Simulation summary

trigonal GeBi2Sb2Te7 [P3m1]; AM05; computed band gap Eg 0.24 eV